Crystal, Space group, System, Theory, Result
Ru2Co2Ni, P2/m, "-3% biaxial strain in the (001) plane, other dimensions held", DFT-r2SCAN, mean distance to the nearest neighbour 2.465 Å; shortest distance from Co to its first shell of neighbours 2.411 Å; longest distance from Co to its first shell of neighbours 2.605 Å
NaGaSe2, R-3m, on the lattice of InGaSe2, DFT-r2SCAN, mean distance to the nearest neighbour 2.800 Å; mean distance from the Na site to its 6 nearest neighbours 3.060 Å